crystal, symmetry, method, calculated band gap [eV]
Y₄Te₃S₄, C2/m, OFR2, 1.57